DFT results

CsRb₂LaCl₆ (space group R3) was studied in r2SCAN+rVV10, where its hull distance equals 77 meV atom⁻¹, its cohesion energy equals 3.95 eV/atom and its calculated density equals 2.82 g/cm³.
W3(PO4)2(P2O7)3 (space group P-3c1) was studied in r2SCAN+rVV10, where its hull distance equals 108 meV atom⁻¹, its cohesion energy equals 5.57 eV/atom, its calculated density equals 3.91 g/cm³ and its spin-orbit-corrected formation energy per atom equals -2.159 eV/atom.